| Formula | Space group | System | Method | Remark | Result |
|---|---|---|---|---|---|
| TiAl2 | - | (010) film, about 12 Å thick | DFT (LDA) | - | average DOS within approximately ±0.2 eV of the Fermi level 0.474 states/eV per atom |
| VTaC2 | P4/mmm | - | r2SCAN+SOC | - | average DOS within approximately ±0.2 eV of the Fermi level 0.484 states/eV per atom; average Fermi velocity 5.368 10⁵ m/s |
| Pd2GaSb | Pmn21 | (100) surface, 3.7 Å film | DFT-PBEsol | - | average DOS within approximately ±0.2 eV of the Fermi level 0.526 states/eV per atom |
| orthorhombic BaSi(100) surface | Cmcm | film thickness 7.4 Å | DFT-PBEsol | - | average DOS within approximately ±0.2 eV of the Fermi level 0.830 states/eV per atom |
| alpha-MnS | Fm-3m | (001) surface, 10.2 Å film | DFT-PBE | not the ground state | average DOS within approximately ±0.2 eV of the Fermi level 0.391 states/eV per atom; near-E_F spin polarization 11.55 %; maximum local spin moment 4.152 μB |
| orthorhombic CoCuSi2(100) surface | Pmn21 | film thickness 5.1 Å | DFT-PBE | - | average DOS within approximately ±0.2 eV of the Fermi level 0.468 states/eV per atom |
| MoCoNiSi6 | I4mm | (100) surface, 5.5 Å film | DFT-PBE | doubtful: the cell's symmetry or starting geometry may have kept it from a lower structure | average DOS within approximately ±0.2 eV of the Fermi level 0.486 states/eV per atom |
| ordered Mg0.5Cd0.5 | - | film with its surfaces parallel to the (110) planes, thickness ≈ 8 Å, Pb substituted for the outermost Cd | DFT (LDA) | - | average DOS within approximately ±0.2 eV of the Fermi level 0.326 states/eV per atom |
| hexagonal ZrGe(10-10) surface | P63/mmc | film thickness 13.2 Å | DFT-PBEsol | doubtful | average DOS within approximately ±0.2 eV of the Fermi level 0.288 states/eV per atom |
| cubic V2MoRu(110) surface | Fm-3m | film thickness 6.4 Å | DFT-PBEsol | - | average DOS within approximately ±0.2 eV of the Fermi level 0.827 states/eV per atom |
| cubic Co(111) surface | Fm-3m | film thickness 4.0 Å | DFT-PBE | doubtful | average DOS within approximately ±0.2 eV of the Fermi level 3.085 states/eV per atom |
| B2 PdAl | Pm-3m | (110) surface, 10.9 Å film | RPBE | - | average DOS within approximately ±0.2 eV of the Fermi level 0.368 states/eV per atom |